We ran r2SCAN+rVV10 on the YTaO$_{4}$(001)/Cs$_{2}$TeCl$_{6}$(100) interface and found that its separation work is 0.35 J/m², its shortest interatomic distance across the interface is 2.83 Å and its potential step due to the interface dipole is 1.69 eV.
When amorphous SiO2/largely crystalline HfO2 with an oxide layer of 50% Mg and 50% Rb is calculated with r2SCAN with HSE06's opening (remark: a learned potential made the glass), the computed band gap of the slab is 4.480 eV.